Within PET-OMAD-S (machine-learned potential), Mg2CaSb2 [P-3m1] (under 4 GPa) is found to have a VRH shear modulus G of 30.98 GPa, an E_Hill of 78.78 GPa, a stiffness matrix element C11 of 101.2 GPa, a stiffness matrix element C12 of 42.18 GPa, a stiffness matrix element C13 of 37.60 GPa and a stiffness matrix element C33 of 83.09 GPa.

InAgGeTe3S [P1] was studied in PET-OMat-S (machine-learned potential), where its VRH shear modulus G equals 11.06 GPa, its E_Hill equals 28.37 GPa, its max. Γ phonon freq. (computed cell) equals 322.6 cm^-1, its enthalpy of mixing ΔH_mix from the I-4 end members AgInGeS4 and AgInGeTe4 equals 11.18 meV atom⁻¹, its Poisson's ratio (Voigt–Reuss–Hill average) equals 0.282 and its aggregate compressional wave velocity VP equals 2.672 km s⁻¹.

Bi4S4I3Cl [Cm] was studied in rVV10, where its VRH shear modulus G equals 11.72 GPa, its E_Hill equals 30.28 GPa and its Poisson's ratio (Voigt–Reuss–Hill average) equals 0.292.

PbGe7 [I-42m] was studied in PET-OMat-S (machine-learned potential), where its VRH shear modulus G equals 32.92 GPa, its E_Hill equals 80.85 GPa, its stiffness matrix element C11 equals 80.57 GPa, its stiffness matrix element C12 equals 34.42 GPa, its stiffness matrix element C13 equals 34.16 GPa and its stiffness matrix element C33 equals 79.62 GPa.

Within MACE-MPA-0 (machine-learned potential), Co6TiTa [P4/mmm] is found to have a VRH shear modulus G of 97.39 GPa, an E_Hill of 253.2 GPa, a stiffness matrix element C11 of 298.2 GPa, a stiffness matrix element C12 of 162.9 GPa, a stiffness matrix element C13 of 178.2 GPa and a stiffness matrix element C33 of 263.7 GPa.

HfIr2Ga [I4/mmm] was studied in PET-OMat-S (machine-learned potential), where its VRH shear modulus G equals 80.04 GPa, its E_Hill equals 213.4 GPa, its stiffness matrix element C11 equals 272.7 GPa, its stiffness matrix element C12 equals 192.8 GPa, its stiffness matrix element C13 equals 170.8 GPa and its stiffness matrix element C33 equals 304.3 GPa.

Within rVV10+SOC, Hg2Mg2STe3 [Pmm2] is found to have a VRH shear modulus G of 11.89 GPa, an E_Hill of 32.28 GPa, a Poisson's ratio (Voigt–Reuss–Hill average) of 0.358, an aggregate compressional wave velocity VP of 3.119 km s⁻¹, a shear sound speed (polycrystalline) of 1.468 km s⁻¹ and a θD from the mean sound velocity of 154.1 K.

Sr2AuAs [Fm-3m] was studied in r²SCAN, where its VRH shear modulus G equals 28.40 GPa, its E_Hill equals 70.86 GPa, its stiffness matrix element C11 equals 105.5 GPa, its stiffness matrix element C12 equals 17.44 GPa and its stiffness matrix element C44 equals 21.01 GPa.